{"compound": "Er2Na2B2TeO10", "space_group": "No. 14", "method": "HSE06", "remark": "4f levels left out", "calculated band gap [eV]": 5.05}
{"compound": "SrMnS2O8", "space_group": "No. 148", "method": "r2SCAN+U", "calculated band gap [eV]": 5.17}